First-principles data

- CuOsO3 (I4_122, no. 98): r²SCANh calculated VBM–CBM gap 0.5 eV
- W2Mo9MnC6 (Cm, no. 8): r2SCAN calculated VBM–CBM gap 0.0 eV
- Sr3PbTe4 (Pm-3m, no. 221): an optimally tuned hybrid with spin-orbit coupling calculated VBM–CBM gap 0.9 eV
- LiMg2BiTe (R3m, no. 160): HSE06 calculated VBM–CBM gap 1.6 eV